DFT results

At the TM level, AlGaTe5 (I-4, No. 82) shows a V/N of 30.2 Å³ per atom. According to HSE12, ordered Cd0.2Mg0.4Zn0.4S0.2Te0.8 (Cm, No. 8) has a V/N of 29.8 Å³ per atom. At the SevenNet-l3i5 (machine-learned potential) level, ordered Cs0.25Rb0.75Sr0.5Ca0.5As (Fmm2, No. 42) shows a V/N of 39.0 Å³ per atom. According to HSE, Cs2KAl3Bi3H3 (R3, No. 146) has a V/N of 29.2 Å³ per atom.